compound; space group; case; theory; remark; electron work function [eV]; experimental value
FeB4; -; slab cut parallel to the (010) plane, roughly 8 Å in thickness, outermost B sites occupied by Ga; DFT (PBEsol); -; 4.6; -
Tl; P63/mmc; (11-20) surface, 8.6 Å film; DFT (PBEsol); -; 3.6; Tl (P63/mmc): work function 3.84 eV (contact potential difference)
LuHf2Zr; P-6m2; (11-20) surface plane, d_slab = 8.1 Å; DFT (PBEsol); -; 3.2; -
WGeSi; -; slab cut parallel to the (100) plane, roughly 8 Å in thickness, outermost Ge sites occupied by Pd; DFT (PBEsol); -; 4.7; -
CoPd; P-6m2; (11-20) surface plane, d_slab = 6.6 Å; DFT (PBEsol); -; 4.7; -
BiSb3Te6; -; neutral Sb on the Te site (SbTe) (site 3 of 6) in a sheet, 20 atoms per supercell; DFT-LDA; -; 5.1; -
AlCu; R-3m; (10-10) surface plane, d_slab = 5.6 Å; DFT (PBE); -; 4.4; -
Cu3Al2; -; slab cut parallel to the (001) plane, approx. thickness: 8 Å, orientation: {210} (parent cubic basis); r2SCAN meta-GGA; -; 4.4; -
δ-Ni2Al3; P-3m1; (0001) surface, 4.9 Å film; DFT (PBE); -; 4.3; -
Ni2SiGe; Pmc21; (110) surface, 8.7 Å film; rev-vdW-DF2; -; 4.8; -
Sn2PbSi; R3m; (11-20) surface plane, d_slab = 4.5 Å; PBE+SOC; -; 4.0; -
ordered W0.5Mo0.5Si2; C2/m; (100) surface plane, d_slab = 7.8 Å; DFT (PBE); -; 4.4; -
Ti2GaSi; Pmc2_1; (010) surface plane, d_slab = 15.3 Å; DFT (PBE); -; 4.2; -
In2Sb2Se3Te3; Cm; atomically thin sheet, 2 monolayers; PBE+D3(BJ); -; 5.2; -
TaNbAsP; Imm2; (100) surface plane, d_slab = 5.0 Å; DFT (PBEsol); -; 4.7; -
Ir2Ni; -; slab cut parallel to the (0001) plane, ≈13-Å-thick layer, film plane {111} in the underlying cubic frame, outermost Ir exchanged for Pd; DFT (PBEsol); -; 5.2; -
LiMnAs; P4/nmm; (100) surface plane, d_slab = 5.7 Å; DFT-LDA; not the ground state; 3.6; -
TaV4; -; slab cut parallel to the (110) plane, ≈8-Å-thick layer, film plane {321} in the underlying cubic frame, outermost V exchanged for Nb; DFT (PBEsol); -; 4.1; -
HfWO4; P2_1; (001) surface plane, d_slab = 15.6 Å; r2SCAN meta-GGA; -; 2.6; -
Ca3Hg2; -; slab cut parallel to the (100) plane, roughly 8 Å in thickness, outermost Hg sites occupied by Ag; DFT (PBE); -; 2.9; -
SnSeTe; -; As substituting for Se in a sheet, 14.3% As; DFT (PBEsol); doubtful; 5.0; -
NbWSe4; C2/m; sheet, 2 layers; r2SCAN+D3(BJ); -; 5.5; -
YCI; C2/m; sheet, 1 layer; vdW-DF-cx; -; 4.5; -
PdTe2; P-3m1; (11-20) surface plane, d_slab = 6.1 Å; r2SCAN meta-GGA; -; 4.9; -